{"formula": "ordered LiCNSe0.5S0.5", "sg": "#1", "case": "P1-ordered, unlike-pair fraction 56%", "xc": "r2SCAN+SOC", "remark": "doubtful: it includes the strain energy of another functional's geometry", "ΔE relative to the Pm configuration [meV/atom]": -0.294}
{"formula": "In2Al2NSb3", "sg": "Pmm2", "xc": "DFT (r2SCAN)", "V/N [Å3/atom]": 26.1}